First-principles data

formula & space group & method & formation energy [eV per atom] \\
\hline
BiIrCl6 & C2 & r2SCAN+rVV10 & -0.96 \\